[r²SCAN+rVV10 on r²SCAN geometries] unterminated α-Al₂O₃(0001), recoil ejection of Al from the surface, θ = 50° from the outward normal, φ random over open azimuths, highest atom Al with 3 Al-O surface bonds, 1.37 nm² cell, T = 0 K (remark: not checked against measurements): unrelaxed removal energy of neutral Al (all atoms fixed) = 14.54 eV
[rev-vdW-DF2] a single Ge adatom on bare TiC(100) (remark: the same calculation in r2SCAN+rVV10 missed its lab check on barriers): activation energy for adatom hopping along the easiest direction = 0.139 eV
[PBEsol ΔSCF on HSE06 geometries] GeO₂/Ge(001) stack, Ge atom (bonded to 3 Ge at 2.46 to 2.52 Å; 0.0 Å from the defect's centre; 0.6 Å into the Ge from the interface) at a Ge dangling bond (backed by three Ge) (charge -1; 0.6 Å into the Ge from the interface) in a stack (remark: atoms' shifts narrowly missed their lab check; one small model of the interface): Ge 2p binding energy shift with respect to the average in the interior of defect-free germanium = -0.93 eV, initial-state (IS) core-level shift ΔE_IS of Ge 2p, with the mean binding energy inside the defect-free germanium taken as zero = -0.97 eV, Ge 2p XPS shift, screening part (ref. average peak position inside defect-free germanium) = 0.04 eV
[DD-r²SCAN] monoclinic HfO₂ [#14], iron in an interstitial position (Feᵢ), spin-polarized, total moment 4 μB at charge state +2 and 3 μB at charge state +1 (remark: such values missed their lab check): vertical photoluminescence energy for electron capture at charge +2 = 1.54 eV, vertical photoionisation energy for electron release from charge state +1 = 3.47 eV
[DD-r²SCAN] wurtzite GaN, fluorine–vacancy defect pair (Fᵢ–V_Ga), spin-polarized, total moment 1 μB at charge state -1 and 0 μB at charge state -2 (remark: such barriers missed their lab check, and real ones can be far lower): classical electron-capture energy barrier from the crossing of the configuration-coordinate curves, initial charge -1 = 0.20 eV, Marcus-theory energy barrier to electron capture, initial charge -1 = 0.21 eV, Marcus barrier for hole capture in charge state -2 = 0.96 eV
[ωB97X-D3(BJ)] vapor-phase conversion of IrH(CO)₃ into IrH₂I(CO)₃ via HI oxidative addition: net charge on the Ir atom in reactant 1 by Hirshfeld partitioning = -0.10 e, bond distance d(I–H) (reactant 2, reacting bond) = 1.61 angstrom, Mayer bond order of the second reactant's reacting iodine–hydrogen bond = 0.99, q(I) (Hirshfeld, second reactant) = -0.06 e
[optB86b-vdW on r²SCAN geometries] Ag [#225], vacancy-mediated iron diffusion, occupying the Ag lattice site, associated with a missing Ag atom (remark: not checked against measurements): 3D migration barrier = 0.78 eV, E_saddle,max (solute hops) − E_min (solute–vacancy pair) = 0.78 eV, solute–vacancy binding energy (positive = attractive) = 0.01 eV
[HISS] interstitial H in amorphous In-Ga oxide (In:Ga = 1:5), Fermi level at the conduction band minimum, against ½H2 (remark: a learned potential made the glass; the activation energy is too high, to judge by measurements): standard deviation among samples of the sum E_f(most stable site) + long-range E_m, charge +1 = 0.13 eV
[HSE06 hybrid DFT] bixbyite In₂O₃ [#206], tellurium atom occupying an oxygen lattice site (TeO), M_tot = 1 μ_B at q = +3, M_tot = 0 μ_B at q = +2, metastable state at q = +2 (remark: it has rearranged away from the named sites; one charge is never the lowest (negative U)): configuration coordinate displacement ΔQ for the +3/+2 transition = 4.98 amu^½ Å, maximum displacement of any atom between the q = +3 and q = +2 geometries = 0.39 angstrom
[PBEsol ΔSCF on r²SCAN+rVV10 geometries] bare Pt(111), O atom (bonded to H and C) of intact adsorbed HCOOH, coverage 0.94 per nm² (remark: not checked against measurements): O 1s CLS with the bare substrate's work function added, vs. gaseous HCOOH (O site bonded to H and C) = -1.96 eV
[r2SCAN meta-GGA] RhAl [#221], vacancy-mediated palladium diffusion, occupying the Al lattice site, associated with a missing Al atom (remark: not checked against measurements; an upper bound; activation energies built on it missed their lab check): 3D migration barrier = 3.13 eV, E_saddle,max (solute hops) − E_min (solute–vacancy pair) = 1.84 eV
[harmonic transition-state theory on r²SCAN+rVV10//rev-vdW-DF2] reaction Rh(MeCp)(chd)* → Rh(chd)* + (MeCp)* on Rh(100), chd: 1,3-cyclohexadiene (remark: the same calculation in rev-vdW-DF2 missed its lab check on barriers; an adsorbed state has a lower form, perhaps behind a barrier; the path may rise further; only an estimate, as no saddle converged): log10 of the forward rate constant in s⁻¹ at 200 °C = 9.7, log10 of the forward rate constant in s⁻¹ at 300 °C = 10.1, log10 of the forward rate constant in s⁻¹ at 400 °C = 10.4
[PBEsol on r²SCAN geometries] ZrC [Fm-3m], Ni on C's site, rich limits set by the pure elements or spontaneous vacancies, ignoring other compounds (remark: not checked against measurements): Ni impurity formation energy in the Zr-rich limit, referenced to bulk Ni = 1.96 eV, Ni impurity formation energy in the C-rich limit, referenced to bulk Ni = 2.92 eV
[HISS] cubic Y₂O₃, interstitial oxygen (Oᵢ), spin-polarized, total moment 1 μB at charge state +1 and 0 μB at charge state 0 (remark: such values missed their lab check): vertical photoluminescence energy for electron capture at charge +1 = 3.43 eV
[r2SCAN meta-GGA] FeAl [Pm-3m], in tension along [110], other stresses relaxed (remark: a lower, probably false magnetic state was set aside; run without spin, though a magnetic state lies lower at the highest stress): lowest phonon frequency at 5% tensile strain (small-supercell wavevectors, translational modes excluded, negative if imaginary) = 1.88 THz
[rev-vdW-DF2] pristine Mo(110), band of the C-C stretch of CH2 bonded to C and two Mo (mixed with the wag of CH2 bonded to C and two Mo; one mode per cell) at the reacting site after the step Et* → CH2=CH2* + H* (earlier: Et is adsorbed alone), A_cell = 1.1 nm² (remark: such values missed their lab check in r2SCAN+rVV10; the product may have lower forms): harmonic vibrational wavenumber ν̃ = 940 cm⁻¹
[DD-r²SCAN] MgO [Fm-3m], F on O's site next to Ga on Mg's site, in its lowest form at each charge (remark: not checked against measurements): lowest principal value of the force dipole tensor at defect charge q = 0 (positive when it dilates the crystal) = 12.6 eV, P_2 (q = 0), elastic dipole tensor eigenvalue with P_1 ≤ P_2 ≤ P_3 (positive for expansion) = 12.6 eV, largest principal value of the elastic dipole tensor in charge state 0 (positive for lattice expansion) = 14.2 eV
[r2SCAN meta-GGA] quartz-type GeO₂, vacancy–fluorine defect pair (VO–FO), charge +1, atom: F with 1 Ge at 1.74 Å, part of the defect: F Bader charge q (ground state) = -0.72 e
[r²SCAN+rVV10] α-cristobalite SiO₂(101) with a single-silanol density of 4.9 nm⁻², reaction O-B(OEt)2* + H2O → O-B(OH)(OEt)* + EtOH (co-reactant's ligand exchange; following O-H* + B(OEt)3 → O-B(OEt)2* + EtOH; the grafted B is bonded to one O of the surface), lateral cell size 1.63 nm²: highest occupied level of the slab relative to the vacuum level before the reaction = -7.28 eV, E_LUMO of the slab vs. vacuum (before the step) = -1.29 eV, outward dipole moment of the cell at the transition state relative to the unreacted surface = 0.09 e Å
[r²SCAN+rVV10] amorphous TiSi2O6, reaction Si-O + NH3 → Si-NH2 + H-O of one molecule with one Si-O bond, at one 1.61 Å bond picked for a low product, with the attacked Si bonded to 4 O, and the leaving O to 1 Si and 1 Ti at an angle of 159° to the bond, in the product (remark: a learned potential made the glass; other bonds change too): q_Bader(attacked Si) = 3.22 e, net Bader charge on the departing O = -1.25 e, net Bader charge on the reacting molecule's N = -1.61 e, partial charge (Bader) on the transferred H = 0.65 e
[TASK] Si vacancy near the interface in a HfO₂/SiO₂/Si₀.₇₅Ge₀.₂₅(001) stack, Si₀.₇₅Ge₀.₂₅ strained to Si, 7.3 Å deep in Si₀.₇₅Ge₀.₂₅, measured from interface 4 (lower (001) face of Si₀.₇₅Ge₀.₂₅ against SiO₂), 1 Ge + 3 Si neighbours (remark: one site in one model; a nearby site is lower; a lower state of another sort isn't counted; includes a wider rearrangement of the stack; not converged with the cell's size; the same calculation in HSE06 missed its lab check): disproportionation energy U_eff for 2 D^q → D^(q+1) + D^(q−1), q = -1 = 0.30 eV
[r²SCAN on HSE06 geometries] monoclinic ZrO2 [P21/c], C on O's site next to F on O's site, charge 0, spin 1/2, on the O site with 4 Zr at a mean 2.21 Å and the O site with 3 Zr at a mean 2.09 Å, about C1 symmetry, nucleus: Zr with 6 O at 2.07 to 2.33 Å and 1 C at 2.20 Å, 2.2 Å from the atom with the most spin (remark: this charge is never the stable one; the isotropic part is numerically unsure by about 3 MHz; the isotropic part lacks core polarization; in a test radical the isotropic part was over 25% off the all-electron value): isotropic hyperfine parameter a for zirconium-91 = -4.12 MHz
[LAK on r²SCAN geometries] amorphous indium-zinc oxide (2:1 In:Zn), O atom (bonded to 2 In and 2 Zn at 1.97 to 2.23 Å), defect-free, melt-quenched sample 6 (remark: such values missed their lab check; a learned potential made the glass): oxygen-17 quadrupolar coupling C_Q = 1.76 MHz
[r²SCAN+rVV10] clean Si0.25Ge0.75(001)-2×1, band of the scissor of SiH2 bonded to C and Si (one mode per cell) at the reacting site after the step SiH3CH3(g) → SiH2CH3* + H* (at the two atoms of one dimer (bare Si and bare Si)), 2.5 nm² cell (remark: not checked against measurements; the product may have lower forms): IR intensity per cell with the field normal to the surface = 2.9 km/mol
[r2SCAN meta-GGA] amorphous indium-gallium oxide (1:2 In:Ga), O atom (bonded to 1 In and 2 Ga; 3.34 Å from the defect) at an O vacancy (charge 0; the missing O was bonded to 3 Ga; nearest metals Ga at 1.6 Å, Ga at 1.7 Å, Ga at 2.3 Å, Ga at 2.9 Å and Ga at 3.1 Å) (remark: such values missed their lab check; a learned potential made the glass): oxygen-17 quadrupolar coupling C_Q = 5.50 MHz, quadrupolar asymmetry parameter η_Q = 0.53
[r²SCAN + T-matrix and Boltzmann transport] ZnTe [#216], germanium atom occupying a tellurium lattice site (GeTe), q = -2, n_def = 1 × 10²⁰ cm⁻³, no scattering by free carriers (remark: this method missed its lab check on dopants that give free carriers; the defect's scattering is probably a little low; the change in the bonds probably reaches beyond the atoms calculated): lattice thermal conductivity (LTC) at T = 200 K = 22.3 W/(m·K), lattice thermal conductivity (LTC) at T = 400 K = 11.1 W/(m·K), lattice thermal conductivity (LTC) at T = 600 K = 7.00 W/(m·K)
[PBEsol on rescaled r²SCAN geometries] one chlorine atom introduced into the amorphous TiSi structure, averaged over supercells, no ZPE correction (remark: not checked against measurements; a site's energy may be too low, if the glass itself settled; a most stable site has a host atom moved to another place, and a lower one may have been missed; a learned potential made the glass): lowest site solution energy per atom referenced to gaseous Cl₂ = -0.57 eV
[DD-r²SCAN] zinc-blende InP [F-43m], Ta on In's site, in its lowest form at each charge: (2+/1+) charge transition level above the VBM = 0.56 eV, rate of change with pressure of E_T − E_V for the (+2/+1) level = -22 meV/GPa, pressure coefficient of the (+2/+1) transition level relative to the conduction band, as depth below the CBM = 110 meV/GPa
[PW6B95-D3(BJ)//ωB97X-D3(BJ)] vapor-phase conversion of RhH(PF₃)₃ into RhH₂(CH₃)(PF₃)₃ via CH₄ oxidative addition (remark: the same calculation in ωB97M-V missed its lab check on activation energies): H(TS) − H(separated reactants) at 298 K on the singlet (S = 0) surface = 99.0 kJ/mol
[PBEsol ΔSCF on r²SCAN+rVV10 geometries] clean (101)-oriented anatase-type TiO₂ surface, C atom (in C5HF6O2; bonded to O and 2 C; one of 2 alike) of reacted hexafluoroacetylacetone (enol) (split into C5HF6O2 (on Ti) and H (on O)), at a coverage of 0.86/nm² (remark: not checked against measurements; other products may be lower; less sure, as electrons probably drifted into a level that the hole pulls down): core-level C 1s binding-energy shift (relative to C bonded to O and 2 C in gaseous Hhfac, a mean over 2 such atoms) = -1.54 eV
[LAK with a full core hole on r²SCAN geometries] In-Ga-Zn oxide (amorphous, 2:3:1 metal atomic ratio), O atom (neighbours Ga at 1.89 Å (which has 5 O), In at 2.12 Å (5 O), In at 2.34 Å (6 O), In at 2.42 Å (4 O); 2.52 Å from the defect) at an O vacancy (charge 0; the missing O was bonded to 2 In, 1 Ga and 1 Zn; nearest metals In at 1.9 Å, Ga at 2.2 Å, Zn at 2.4 Å, In at 2.8 Å and Ga at 3.5 Å), 1 eV broadening, energies calibrated against the measured ZnO peak (remark: such values missed their lab check; a learned potential made the glass): O K-edge absorption onset at a cross section of 0.25 Mb = 531.42 eV, absorption-weighted mean photon energy ⟨E⟩ at the O K edge from 528 to 548 eV = 538.34 eV, 1st peak energy in O K-XANES (of 4 peaks) = 532.9 eV, position of the 2nd of 4 oxygen K-edge absorption peaks = 538.1 eV, O K-edge photoabsorption peak location (no. 3 of 4) = 540.5 eV, O K-edge XANES peak energy (peak 4 of 4) = 546.7 eV
[rev-vdW-DF2] the reaction Al(CH3)2Cl* → Al(CH3)2* + Cl* on Al-terminated RuAl(100) precovered with 2.5 (EtCp) per nm², 1.61 nm² cell (remark: this method missed its lab check on clean surfaces' barriers; the saddle has no imaginary mode on a rigid slab; the layer rearranges into a higher form than its reference, and a lower one may exist; the search may have missed a lower arrangement of the layer; any barrier to entering the layer is left out): apparent activation barrier, referenced to the gas-phase reactant = -0.46 eV